Simulation summary

| Crystal | Symmetry | Case | expt. | Theory | Ionization potential [eV] |
|---|---|---|---|---|---|
| Al2 As1 P1 | R3m, No. 160 | (112̄0)-oriented surface, 11.8 Å thick | - | DFT (PBEsol) | 5.50 |
| CsCl-type RbI | Pm-3m | (110) surface, 15.4 Å film | RbI (Fm-3m): ionisation energy = 7.12 eV (photoelectric threshold) | PBE+D4 | 4.93 |
| monoclinic Ba₂BiTaO₆ | - | (010)-oriented surface, 12.2 Å thick | - | DFT (PBE) | 5.19 |
| Pb4CdSTe4 | R3m | (11-20) surface, 4.4 Å film | - | DFT (LDA) | 5.07 |